Within GGA-PBE, Ni6 Se2 Si1(100) surface in I4mm, no. 107 (5.3-Å-thick slab) is found to have an electron work function of 4.48 eV.
S-phase MgCuAl2(001) surface (7.0-Å-thick slab) was studied in GGA-PBEsol, where its electron work function equals 3.98 eV.
As1 Co2 Ga1(001) surface in P2_1, no. 4 (9.4-Å-thick slab) was studied in LDA, where its electron work function equals 4.81 eV.
Within GGA-PBEsol, C3 Hf1 Ta2(001) surface in Cmcm, no. 63 (6.7-Å-thick slab) is found to have an electron work function of 3.40 eV.
A film with its surfaces parallel to the (101) planes of Si1 Ta2 (roughly 10 angstroms thick) was studied in LDA, where its electron work function equals 4.02 eV.
Within RPBE, a film with its surfaces parallel to the (10-10) planes of Ge1 Mn1 Pd1 (roughly 10 angstroms thick) is found to have an electron work function of 4.30 eV.
Ge2 Ni1 Pd1(100) surface in Pmn2_1, no. 31 (7.1-Å-thick slab) was studied in LDA, where its electron work function equals 4.77 eV.
Within GGA-PBE, Sc substituting for Hf in a sheet of HfTaTe4 (16.7% Sc) is found to have an electron work function of 4.52 eV.
Within r2SCAN+SOC, Ag2 Bi1 Li4 Pb1(11-20) surface in R3m, no. 160 (11.8-Å-thick slab) is found to have an electron work function of 3.93 eV.
Within GGA-PBEsol, MnP-type NiGe(100) surface (8.1-Å-thick slab) is found to have an electron work function of 4.68 eV.
Within GGA-PBE, the (10-10) surface of PdNiSi in P-62m (10.7 Å film) is found to have an electron work function of 4.71 eV.
A neutral S-on-W antisite (site 1 of 2) in a sheet of NbW2S6 (27-atom cell) was studied in GGA-PBEsol, where its electron work function equals 5.80 eV.
Within AM05, the (010) surface of InSn in C2/m (11.3 Å film) is found to have an electron work function of 3.89 eV.
In the lab, TiSi2 (Fddd) shows a work function of 3.95 eV. Within vdW-DF-cx, the (001) surface of C54 TiSi2 in Fddd (17.0 Å film) is found to have an electron work function of 3.77 eV.
Co1 Hf1 Ni1 Si2(010) surface in C2/m, no. 12 (3.7-Å-thick slab) was studied in r2SCAN+rVV10, where its electron work function equals 4.80 eV.
The (001) surface of TiNiGe in Pnma (14.1 Å film) was studied in vdW-DF-C09, where its electron work function equals 3.67 eV.
Ge1 Pb1(110) surface in F-43m, no. 216 (13.7-Å-thick slab) was studied in GGA-PBE, where its electron work function equals 4.26 eV.
Within GGA-PBE, As3 Sn4(10-11) surface in R-3m, no. 166 (7.2-Å-thick slab) is found to have an electron work function of 4.33 eV.
Co1 Cu1 Fe2(110) surface in Pmmm, no. 47 (6.0-Å-thick slab) was studied in LDA, where its electron work function equals 5.34 eV.
A free-standing 2D crystal of Se4 Sn1 Ta1 in P2/m, no. 10 (number of layers: 1) was studied in r2SCAN+rVV10, where its electron work function equals 5.39 eV.
Cu3 Pt1(110) surface in Pmmm, no. 47 (8.7-Å-thick slab) was studied in GGA-PBE, where its electron work function equals 5.01 eV.
Si2 Ti1 Zr1(010) surface in Pmn2_1, no. 31 (20.1-Å-thick slab) was studied in r2SCAN+D3(BJ), where its electron work function equals 2.51 eV.
Within GGA-PBEsol, Co1 Ru1 Si2(110) surface in P4/mmm, no. 123 (8.1-Å-thick slab) is found to have an electron work function of 4.79 eV.
Within r²SCAN, Fe2 Mn1 Ni3(110) surface in Pmmm, no. 47 (6.1-Å-thick slab) is found to have an electron work function of 4.78 eV.
A film with its surfaces parallel to the (010) planes of B4 Fe1 (~8 Å thick, outermost B replaced by P) was studied in GGA-PBE, where its electron work function equals 5.17 eV.
Within optB88-vdW, Pb6 S5 Se1(010) surface in C2/m, no. 12 (6.4-Å-thick slab) is found to have an electron work function of 4.33 eV.
In experiments on ZrSi2 (Cmcm), the work function is 3.95 eV. C49 ZrSi2(110) surface (7.1-Å-thick slab) was studied in r²SCAN, where its electron work function equals 3.03 eV.
Measurements on CrSi2 (P6222) find a work function of 3.7 eV. C40 CrSi2(0001) surface in P6_222, no. 180 (10.6-Å-thick slab) was studied in GGA-PBE (remark: doubtful), where its electron work function equals 4.24 eV.
As measured, NiSi (Pnma) has a work function of 4.7 eV. Within GGA-PBE, epsilon-FeSi-type NiSi(001) surface (11.3-Å-thick slab) is found to have an electron work function of 4.71 eV.
B2 CoAl(110) surface in Pm-3m, no. 221 (8.0-Å-thick slab) was studied in GGA-PBEsol, where its electron work function equals 4.95 eV.
Mo3 Nb1 Ta1(11-20) surface in R3m, no. 160 (9.1-Å-thick slab) was studied in GGA-PBE, where its electron work function equals 4.45 eV.
Experiment gives TiN (Fm-3m) a work function of 4.6 eV. Within AM05, the (001) surface plane of osbornite (TiN) (12.6-Å-thick slab) is found to have an electron work function of 2.75 eV.